formula & case & functional & remark & result \\
\hline
tetragonal strontium titanium trioxide & Mg–vacancy defect pair (MgTi–VO), charge +1, spin 1/2, on the O site with 4 Sr and 2 Ti at a mean 2.49 Å, about C1 symmetry & PBEsol on HSE06 geometries & this charge is never the stable one; some of the distortion may be the host's own & total magnesium spin population 0.00 electrons; total oxygen spin population 1.07 electrons; total strontium spin population -0.01 electrons; total titanium spin population -0.06 electrons \\
dehydrated a-SiO$_{2}$ surface carrying free OH groups (1.4 per nm²) alongside strained, exposed Si atoms & C atom (bonded to 3 H and N; one of 8 alike) of intact adsorbed Zr(NMe2)4, coverage 0.69 per nm² & r2SCAN ΔSCF on r2SCAN+rVV10 geometries & its lab check passed, but had no case like this; one small patch, and a learned potential made the glass; the surface is metastable, as it has a lower form & C 1s core-level binding energy (CLBE, from the surface's pre-adsorption vacuum level, aligned to one measured peak) 291.70 eV \\
cyclo[CCCH$_{2}$CH$_{2}$CCH(O)CH$_{2}$CH$_{2}$]* + O* → cyclo[CCCH$_{2}$CH$_{2}$CH(O)CCH$_{2}$CH]* + OH* on Ir(100) & - & harmonic transition-state theory on rev-vdW-DF2 & this method missed its lab check on barriers & log10 of the forward rate constant in s⁻¹ at 200 °C, per site at unit coverages -3.3; log10 of the forward rate constant in s⁻¹ at 300 °C, per site at unit coverages -0.4; log10 of the forward rate constant in s⁻¹ at 400 °C, per site at unit coverages 1.6; log10 of the reverse rate coefficient in s⁻¹ per surface site at 300 °C, for unit coverages of the reacting species -3.3 \\
the reaction MoO2Cl2* → MoOCl2* + O* on Mo(321) precovered with 16.2 B per nm² & 1.11 nm² cell & harmonic transition-state theory on optB88-vdW//rev-vdW-DF2 & the same calculation in rev-vdW-DF2 missed its lab check on clean surfaces' barriers; it may split as it lands; the search may have missed a lower arrangement of the layer; may be too fast, as any rise to the separated fragments isn't counted & base-10 logarithm of the forward reaction rate constant in s⁻¹ at 200 °C 1.2; base-10 logarithm of the forward reaction rate constant in s⁻¹ at 300 °C 3.3; base-10 logarithm of the forward reaction rate constant in s⁻¹ at 400 °C 4.8 \\